Calculated properties

## (11-20) CaCu2S2 surface [No. 164], 11.5 Å thin film
EV93 results
calculated Eg: 1.28 eV